Simulation summary

r2SCAN predicts that AgY4Se3 in Cmmm has a states at the Fermi level of 0.64 per eV per atom.